Calculated properties

Within GGA-PBEsol, rhombohedral ordered Cs₀.₅K₀.₅Ga₀.₅In₀.₅Cl₃ in R3, no. 146 is found to have a harmonic average of the effective mass of holes over crystal directions of 0.910 m₀, a Voigt–Reuss–Hill shear modulus of 6.24 GPa, a Young's modulus E in the Hill approximation of 17.02 GPa, an elastic stiffness coefficient c11 of 30.93 GPa and an elastic stiffness coefficient c12 of 17.87 GPa.
Within LDA, monoclinic InGaAl₄Te₆ in Cm, no. 8 is found to have a harmonic average of the effective mass of holes over crystal directions of 0.467 m₀.
Within r²SCAN, hexagonal RbBeP in P6₃/mmc, no. 194 is found to have a harmonic average of the effective mass of holes over crystal directions of 0.413 m₀.
monoclinic CaScLiS₃ in C2/m, no. 12 was studied in r²SCAN, where its harmonic average of the effective mass of holes over crystal directions equals 0.635 m₀.
Li2N3Br in P4/mbm was studied in optB88-vdW (remark: doubtful), where its harmonic average of the effective mass of holes over crystal directions equals 0.949 m₀.
tetragonal InB₄P₄Sb in I-4, no. 82 was studied in HLE17, where its harmonic average of the effective mass of holes over crystal directions equals 0.451 m₀.
Na2ScCl5 in P4/mmm was studied in WC (remark: doubtful), where its harmonic average of the effective mass of holes over crystal directions equals 1.367 m₀.
AcHgO6I in P312 was studied in AM05, where its harmonic average of the effective mass of holes over crystal directions equals 4.396 m₀.